{"compound": "HgMg3S3Se", "space_group": "P3m1", "method": "HSE06@PBE", "computed direct gap E_g,dir [eV]": 1.619}
{"compound": "Ti8CN7", "space_group": "Cmmm", "system": "+3% biaxial strain in the (001) plane", "method": "r²SCAN", "unit-cell parameter a [angstrom]": 6.190, "unit-cell edge length b [angstrom]": 12.39, "unit-cell edge length c [angstrom]": 4.197, "D_calc [g/cm³]": 5.087, "average nearest-neighbor distance ⟨d_NN⟩ [angstrom]": 2.099, "min. Ti–1NN distance [angstrom]": 2.099}